1. a-Al2SiO5, reaction Si-O + H2 → Si-H + H-O of one molecule with one Si-O bond, single site picked for low TS energy, d(Si–O) = 1.57 Å, attacked Si coordination 4 O, leaving O coordination 1 Si + 1 Al, ∠Si–O–Al = 121°: PBE0-D3(BJ) on r2SCAN+rVV10 geometries (remark: a learned potential made the glass; the attacked bond doesn't fully break) theoretical gamma-point energy gap of the simulation cell at the TS geometry 5.75 eV, theoretical Γ-point band gap of the product supercell 6.54 eV
2. a-InGaZnO4, reaction In-O + H2 → In-H + H-O of one molecule with one In-O bond, one 2.2 Å bond, chosen for its low-lying saddle point, between the attacked In (bonded to 5 O) and the leaving O (bonded to 2 Zn and 2 In, at 103°, 104° and 105° to the bond): r2SCAN+rVV10 (remark: a learned potential made the glass; reducing the cations instead may be far more favourable) theoretical gamma-point energy gap of the simulation cell at the TS geometry 1.41 eV, theoretical Γ-point band gap of the product supercell 1.63 eV
3. amorphous Hf2Si2O5N2, reaction Si-N + H2 → Si-H + H-N of one molecule with one Si-N bond, at one 1.78 Å bond picked for a low product, with the attacked Si bonded to 3 O and 1 N, and the leaving N to 3 Si at angles of 116° and 120° to the bond: PBE0-D3(BJ) on r2SCAN+rVV10 geometries (remark: a learned potential made the glass) theoretical electronic gap of the cell at k = 0 before the gas molecule enters 4.96 eV, theoretical band gap Eg of the simulation cell (Γ point, pre-reactive complex) 4.98 eV, theoretical gamma-point energy gap of the simulation cell at the TS geometry 5.00 eV, theoretical Γ-point band gap of the product supercell 4.94 eV
4. amorphous ZrSiO4, reaction Si-O + NH3 → Si-NH2 + H-O of one molecule with one Si-O bond, at one 1.68 Å bond picked for a low product, with the attacked Si bonded to 4 O, and the leaving O to 1 Si and 2 Zr at angles of 101° and 129° to the bond: PBE0-D3(BJ) on r2SCAN+rVV10 geometries (remark: a learned potential made the glass) theoretical electronic gap of the cell at k = 0 before the gas molecule enters 6.17 eV, theoretical band gap Eg of the simulation cell (Γ point, pre-reactive complex) 6.18 eV, theoretical gamma-point energy gap of the simulation cell at the TS geometry 6.24 eV, theoretical Γ-point band gap of the product supercell 6.32 eV
5. hydrogenated amorphous silicon carbide (SiC:H) with 42% H (modelled as Si40C44H60), reaction Si-H + CH3OH → Si-OCH3 + H2 of one molecule with one Si-H bond, at one 1.49 Å bond picked for a low transition state, with the attacked Si bonded to 1 H and 3 C, and the leaving H to 1 Si: PBE0-D3(BJ) on r2SCAN+rVV10 geometries (remark: the glass is a bond-switching model) theoretical electronic gap of the cell at k = 0 before the gas molecule enters 4.32 eV, theoretical band gap Eg of the simulation cell (Γ point, pre-reactive complex) 4.33 eV, theoretical gamma-point energy gap of the simulation cell at the TS geometry 4.30 eV, theoretical Γ-point band gap of the product supercell 4.31 eV
6. amorphous Al3O3N, reaction Al-O + H2 → Al-H + H-O of one molecule with one Al-O bond, at one 1.9 Å bond picked for a low transition state, with the attacked Al bonded to 5 O, and the leaving O to 3 Al at angles of 122° and 145° to the bond: PBE0-D3(BJ) on r2SCAN+rVV10 geometries (remark: a learned potential made the glass; the molecule falls apart with no barrier) theoretical Γ-point band gap of the product supercell 5.57 eV
7. amorphous GeSe, reaction Ge-Ge + H2S → Ge-SH + H-Ge of one molecule with one Ge-Ge bond, at one 2.59 Å bond picked for a low transition state, with the attacked Ge bonded to 3 Se and 1 Ge, and the leaving Ge to 2 Se and 2 Ge at angles of 95°, 100° and 168° to the bond: PBE0-D3(BJ) on r2SCAN+rVV10 geometries (remark: a learned potential made the glass; a higher saddle may lie on the way) theoretical gamma-point energy gap of the simulation cell at the TS geometry 1.90 eV
8. amorphous Na2Si2O5, reaction Na-O + H2 → Na-H + H-O of one molecule with one Na-O bond, at one 2.41 Å bond picked for a low transition state, with the attacked Na bonded to 4 O, and the leaving O to 1 Si and 4 Na at angles of 76°, 89°, 112° and 137° to the bond: PBE0-D3(BJ) on r2SCAN+rVV10 geometries (remark: a learned potential made the glass) theoretical electronic gap of the cell at k = 0 before the gas molecule enters 6.20 eV, theoretical band gap Eg of the simulation cell (Γ point, pre-reactive complex) 6.29 eV, theoretical gamma-point energy gap of the simulation cell at the TS geometry 4.88 eV, theoretical Γ-point band gap of the product supercell 4.72 eV
9. amorphous Si40O40N18C10H14 cell representing SiOCN with 11 at.% H, reaction Si-O + CH3OH → Si-OCH3 + H-O of one molecule with one Si-O bond, one bond chosen as representative, 1.64 Å long, coordination 2 O + 2 C at the attacked Si and 2 Si at the leaving O, angle at that O 120°: PBE0-D3(BJ) on r2SCAN+rVV10 geometries (remark: the glass is a bond-switching model; the attacked bond doesn't fully break) theoretical gamma-point energy gap of the simulation cell at the TS geometry 5.46 eV, theoretical Γ-point band gap of the product supercell 5.74 eV
10. amorphous CaMgSi2O6, reaction Si-O + NH3 → Si-NH2 + H-O of one molecule with one Si-O bond, at one 1.62 Å bond picked for a low transition state, with the attacked Si bonded to 4 O, and the leaving O to 1 Si, 2 Mg and 1 Ca at angles of 77°, 96° and 147° to the bond: PBE0-D3(BJ) on r2SCAN+rVV10 geometries (remark: a learned potential made the glass) theoretical electronic gap of the cell at k = 0 before the gas molecule enters 6.39 eV, theoretical band gap Eg of the simulation cell (Γ point, pre-reactive complex) 6.43 eV
11. a-GeSe2, reaction Ge-Se + H2S → Ge-SH + H-Se of one molecule with one Ge-Se bond, at one 2.39 Å bond picked as typical, with the attacked Ge bonded to 4 Se, and the leaving Se to 1 Se and 1 Ge at an angle of 102° to the bond: PBE0-D3(BJ) on r2SCAN+rVV10 geometries (remark: a learned potential made the glass; the highest of 3 saddles) theoretical gamma-point energy gap of the simulation cell at the TS geometry 2.25 eV
12. a-As2Se3, reaction As-Se + HCl → As-Cl + H-Se of one molecule with one As-Se bond, representative scissile bond of 2.42 Å, attacked As center 3-fold coordinated by Se, departing Se 2-fold by As with a bond angle of 100°: PBE0-D3(BJ) on r2SCAN+rVV10 geometries (remark: a learned potential made the glass; a higher saddle may lie on the way) theoretical gamma-point energy gap of the simulation cell at the TS geometry 2.21 eV
13. amorphous SiO2 containing one OH for every six silicon atoms (simulated as Si36O75H6), reaction Si-OH + HBr → Si-Br + H2O of one molecule with one Si-OH bond, at one typical 1.61 Å bond of the attacked SiO4 unit, leaving O attached to 1 H and 1 Si, its other bond at 125° to this one: PBE0-D3(BJ) on r2SCAN+rVV10 geometries (remark: the glass is a bond-switching model; a higher saddle may lie on the way) theoretical gamma-point energy gap of the simulation cell at the TS geometry 6.20 eV
14. amorphous Nb2O5, reaction Nb-O + HF → Nb-F + H-O of one molecule with one Nb-O bond, at one 2 Å bond picked as typical, with the attacked Nb bonded to 6 O, and the leaving O to 2 Nb at an angle of 163° to the bond: PBE0-D3(BJ) on r2SCAN+rVV10 geometries (remark: a learned potential made the glass; the attacked bond doesn't fully break) theoretical gamma-point energy gap of the simulation cell at the TS geometry 4.88 eV, theoretical Γ-point band gap of the product supercell 4.94 eV
15. amorphous La2O3, reaction La-O + HBr → La-Br + H-O of one molecule with one La-O bond, at one 2.36 Å bond picked for a low product, with the attacked La bonded to 6 O, and the leaving O to 3 La at angles of 105° and 114° to the bond: r2SCAN+rVV10 (remark: a learned potential made the glass) theoretical electronic gap of the cell at k = 0 before the gas molecule enters 3.56 eV
16. a-GeS2, reaction S-S + H2O → S-OH + H-S of one molecule with one S-S bond, at one 2.05 Å bond picked for a low product, with the attacked S bonded to 2 S, and the leaving S to 1 S and 1 Ge at an angle of 98° to the bond: r2SCAN+rVV10 (remark: a learned potential made the glass) theoretical electronic gap of the cell at k = 0 before the gas molecule enters 1.96 eV, theoretical band gap Eg of the simulation cell (Γ point, pre-reactive complex) 1.87 eV, theoretical gamma-point energy gap of the simulation cell at the TS geometry 1.45 eV, theoretical Γ-point band gap of the product supercell 1.95 eV